First-principles data

According to GGA-PBEsol, RbNa2P (R-3m) has an elastic constant C33 of 11.85 GPa, an elastic constant C44 of 7.69 GPa, a Poisson's ratio νH in the Hill approximation of 0.194, a polycrystalline longitudinal elastic wave velocity vl of 3.477 km s⁻¹, an aggregate shear-wave velocity VS of 2.143 km s⁻¹ and a Debye temperature (elastic) of 229.7 K. At the LDA level, rhombohedral KGaC2O6 (No. 148) shows a ΔHf of -1.88 eV/atom.